Simulation summary

With r²SCAN, from the optical spectrum, we obtain for tungsten boride (W3B2) (space group I41/amd) a plasma energy of the free electrons of 6.26 eV.
With r²SCAN+rVV10, from the optical spectrum, we obtain for SnSb3 (space group R-3m) a plasma energy of the free electrons of 3.71 eV.